Simulation summary

PET-OMAD-S (machine-learned potential) gives the (11-20) surface of Ba2OS [P3m1] (9.2 Å film) a surface formation energy of 0.2 J/m².
PET-OMat-S (machine-learned potential) gives TiMoN [No. 109] a stiffness matrix element C44 of 70.90 GPa.
PBE gives a γ-AlH3(010) slab (7.3 Å thick film) (remark: doubtful: it includes the strain energy of another functional's geometry) a surface formation energy of 0.2 J/m².
LDA predicts that ordered CaAs2.5P0.5 [No. 8] (remark: doubtful: it includes the strain energy of another functional's geometry) has a formation energy referenced to the C2/m phases of CaAs3 and CaP3 of 7.536 meV per atom.